Calculations on SeH(NiPr2) → Se(NiPr2) + H (gas phase) with PBE0-D3(BJ)//ωB97X-D3(BJ) (remark: not checked against measurements) yield a BDE(0 K) of 2.50 eV.
Calculations on loss of the hfac ligand from gas-phase Pt(OH)(hfac) to give Pt(OH) (hfac: hexafluoroacetylacetonato) with B2GP-PLYP-D3(BJ)//ωB97X-D3(BJ) (remark: not checked against measurements) yield a BDE(0 K) of 3.75 eV.
With CCSD(T)//ωB97X-D3(BJ), we obtain for the gas-phase dissociation ScCl2(NHtBu) → ScCl2 + NHtBu (remark: not checked against measurements) a BDE(0 K) of 4.61 eV.
With ωB97M-V//ωB97X-D3(BJ), we obtain for the gas-phase dissociation Cu(hfac)2 → Cu(hfac) + hfac (hfac: hexafluoroacetylacetonato) (remark: not checked against measurements) a BDE(0 K) of 3.15 eV.